Computed values

According to r²SCAN+rVV10, the etch step (*Si)3SiBr + HBr(g) → (*Si)2SiBr2 + *SiH (HBr breaking the Si-Si back bond) on H-terminated Si(111) (one H per surface Si atom) (1.15 nm² cell) (remark: this method missed its lab check on barriers; a higher saddle may lie on the way; a lower path may exist; other bonds change too) has an activation energy Ea with respect to the adsorbed reactant state of 1.98 eV, a barrier height relative to the separated reactants of 1.79 eV and a reverse barrier height (from an intermediate state) of 1.67 eV.
At the HSE06-D3(BJ)//r²SCAN+rVV10 level, the reaction Hacac → acac* + H* (by O-H scission, opening one of the surface's Si-O bonds; Hacac = acetylacetone (enol)) on methylated amorphous SiO2 with 2.8 Si-CH3/nm² and 1.4 OH/nm² (model of SiOCH) (1.45 nm² cell) (remark: r2SCAN+rVV10 missed its lab check on barriers; a lower path may exist; one patch of a glass that a learned potential made; the slab may have a lower form) shows a reaction barrier from the adsorbed state of 1.73 eV and a TS energy relative to separated reactants of 0.84 eV.
At the r²SCAN+rVV10 level, the reaction OH* + PhSH → SPh* + H2O (PhSH = benzenethiol) on amorphous Al2O3 with 7.2 OH/nm² (1.11 nm² cell) (remark: this method missed its lab check on barriers; a lower path may exist; one patch of a glass that a learned potential made; the slab has a lower form) shows a reaction barrier from the adsorbed state of 0.76 eV and a TS energy relative to separated reactants of -0.31 eV.
At the HSE06-D3(BJ)//r²SCAN+rVV10 level, the reaction C2H2(g) → C2H2* (addition to dangling bonds; one C atom bonds to each site) at neighbouring atoms of two dimers in one row (bare Ge and bare Ge) on 2×1-reconstructed clean Ge(001) (2.56 nm² cell) (remark: r2SCAN+rVV10 missed its lab check on barriers) shows an energy barrier measured from the adsorbed state of 0.96 eV, a transition state energy with respect to the isolated reactants of 0.41 eV and a reverse activation barrier Ea(rev) of 0.57 eV.
At the ωB97M-V//r²SCAN+rVV10 with a CCSD(T) cluster correction level, the reaction NH2(g) + H* → NH3(g) (abstraction by a radical) at a surface C atom at a step's edge on H-covered 4H-SiC(0001) with bilayer steps (2.62 nm² cell) (remark: r2SCAN+rVV10 missed its lab check on barriers) shows an energy barrier measured from the adsorbed state of 0.51 eV, a transition state energy with respect to the isolated reactants of 0.28 eV, a backward barrier from the adsorbed products of 0.83 eV and an overall barrier height, largest energy difference between any state and a later, higher one, counting desorption of 0.51 eV.
According to RPBE//r²SCAN+rVV10, the etch step (*N)2(*NH)HfF + H2O(g) → (*N)2HfF(OH)···*NH2 (H2O adding across the Hf-N back bond (to *NH); Hf in place of the reacting Si atom; the site also has a dative bond to *NH) on β-Si3N4(0001) with surface group densities of 6.0 nm⁻² for NH2 and 6.0 nm⁻² for NH (1.50 nm² cell) (remark: r2SCAN+rVV10 missed its lab check on barriers) has an activation energy Ea with respect to the adsorbed reactant state of 0.50 eV, a barrier height relative to the separated reactants of 0.49 eV and a backward barrier of 0.82 eV.
According to RPBE//r²SCAN+rVV10, the reaction SiH2Cl2(g) → SiHCl2* + H* (dissociative adsorption) at two bonded surface atoms (bare Ge and bare Ge) on otherwise H-saturated Si(110) (1.25 nm² cell) (remark: r2SCAN+rVV10 missed its lab check on barriers) has an energy barrier measured from the adsorbed state of 0.77 eV, a transition state energy with respect to the isolated reactants of 1.03 eV, a reverse activation barrier Ea(rev) of 1.85 eV and an effective energy barrier (largest climb from any state to any later state on the path) of 1.03 eV.
According to RPBE//r²SCAN+rVV10, the reaction O-H* + SiMe3(NMe2) → O-SiMe3* + HNMe2 (first ligand exchange) on hydroxylated rutile SnO2(110) with 4.7 terminal and 4.7 bridging OH groups per nm² (1.29 nm² cell) (remark: r2SCAN+rVV10 missed its lab check on barriers; a barrierless path may exist; a higher saddle may lie on the way; a lower path may exist; sensitive to the slab's thickness; the saddle covers only a later part of the step) has an activation barrier from the start of the path of 1.06 eV, a transition state energy with respect to the isolated reactants of 1.30 eV, a backward barrier from the adsorbed products of 1.18 eV and an overall barrier height, largest energy difference between any state and a later, higher one, counting desorption of 1.30 eV.